Simulation summary

formula  case  functional  isotropic ⁹Be hyperfine coupling a [MHz]  axial ⁹Be hyperfine coupling b (A∥ = a + 2b) [MHz]  quadrupole coupling eQVzz/h of ⁹Be [MHz]  net spin on the atom (in its Voronoi cell) [electrons]
4H-SiC  (Sc_Si–Be_Si) defect complex, 4H polytype, charge -2, spin 1/2, on the hexagonal site of Si and the quasi-cubic site of Si, about Cs symmetry, nucleus: Be with 4 C at 1.87 to 1.92 Å, part of the defect, 1.88 Å from the atom with the most spin  PBEsol on HSE06 geometries  2.10  -0.61  0.27  0.014